Simulation summary

| crystal | space group | case | theory | remark | result | lab value |
|---|---|---|---|---|---|---|
| Sr2Ca2Sb2O | Imm2 | Sr_Ca^× (14-fold site), vs. pure elements, 35 atoms/cell | DFT (PBEsol) | - | formation energy 0.3 eV | - |
| ZrTiO4 | C2/m | - | SevenNet-l3i5 (machine-learned potential) | - | formation energy -3.2 eV/atom | ZrTiO4 (Pbcn): formation enthalpy -3.4964 eV/atom (298 K) |
| wurtzite AlP | P6_3mc | P_Al^×, 36-atom host supercell | DFT (PBEsol) | - | mean outward shift of the defect site's first shell of neighbours 0.005 Å; largest shift of a host atom 0.075 Å | - |
| NbPS | Immm | Li_i^×, vs. pure elements, 30 atoms/cell | DFT (r2SCAN) | - | formation energy 0.4 eV | - |
| B6P5As | Cm | Vac_P^× (site 4 of 5), 36-atom host supercell | DFT-LDA | doubtful | net spin moment of the cell 0.000 μB; largest spin moment on one atom 0.000 μB | - |
| manganese rhenium germanide MnReGe2 | P2_1 | (001) face, 9.6-Å-thick slab | DFT (PBEsol) | - | mean distance to the nearest neighbour 2.390 Å; distance between the film's outermost nuclei 9.641 Å; shortest distance between two atoms 2.208 Å | - |
| InGaSe2 | R3m | - | PBE+D3(BJ) | - | volume 27 Å³/atom | - |
| YTiZr2 intermetallic | P3m1 | - | revPBE | - | density of states within about 0.4 eV of the Fermi level 1.317 states/eV per atom | - |
| gamma′-TiNi3 | - | - | DFT (PBEsol) | - | formation energy -0.5 eV/atom | TiNi3 (P63/mmc): formation enthalpy -140.16 kJ/mol, or -0.36317 eV/atom (298 K) |
| calcium oxide CaO | I4/mmm | Li_i^×, (001) biaxial strain ε = +3%, 32-atom cell, O-rich limit | PBEsol+D3(BJ) | doubtful: it includes the strain energy of another functional's geometry | formation energy 2.0 eV | - |
| cesium sulfide Cs2S3 | Cmc2_1 | (100) face, 15.1-Å-thick slab | DFT (PBE) | - | electron affinity 2.3 eV | - |
| PtPdGeSi | P21/m | (001) surface, 18.2 Å film | DFT (PBEsol) | - | density of states within about 0.2 eV of the Fermi level 0.285 states/eV per atom | - |
| Zn2Al3 intermetallic | Immm | (010) face, 21.3-Å-thick slab | DFT (PBEsol) | - | work function 4.1 eV | - |
| TaMo3S4Se4 | P3m1 | - | GFN1-xTB (tight binding) | doubtful: it relaxed to a cell whose proportions differ from the given one's by over 8% | density of states within about 0.4 eV of the Fermi level 0.270 states/eV per atom | - |
| PdPb2 | I4/mcm | (101) surface, 6.7 Å film | DFT (PBEsol) | - | work function 4.0 eV | - |
| osmium cadmium silicide Os4Cd3Si3 | C2/m | - | DFT (r2SCAN) | - | formation energy 0.1 eV/atom | - |
| MoReS3Se | Pmn2_1 | two-dimensional crystal, 2 ML | DFT-LDA | doubtful | work function 4.4 eV | - |
| hafnium tantalum carbide HfTaC2 | P4/mmm | O_C (next to 2 Hf and 4 Ta), substituted fraction x = 1/16 | DFT (r2SCAN) | doubtful | substitution energy -3.1 eV | - |
| ordered In0.5Ga0.5P0.5Sb0.5 (11-20) | P3m1 | 4.2-Å-thick slab | DFT (PBEsol) | - | surface energy 0.3 J/m2 | - |
| BaSrSi12 | Amm2 | - | DFT-LDA | - | mean distance from Ba to its 18 nearest neighbours 3.400 Å | - |
| lanthanum palladium arsenide LaPd2As2 | I4/mmm | (100) face, 12.7-Å-thick slab | DFT (PBE) | doubtful: it includes the strain energy of another functional's geometry | surface energy 1.0 J/m2 | - |
| WSSe | - | Cr_W in a sheet, 8.33% Cr-doped | LAK | doubtful | electron affinity 3.7 eV | - |
| gallium arsenide GaAs | - | - | DFT (PBEsol) | - | calculated widest gap near the Fermi level 0.420 eV; calculated gap between filled and empty levels 0.420 eV | band gap 1.42 eV (sphalerite, 298 K) |
| InS | C2/m | sheet, 3 layers | PBE+D3(BJ) | - | calculated band gap 1.8 eV | bulk InS (orthorhombic, Pnnm): band gap 1.9 eV |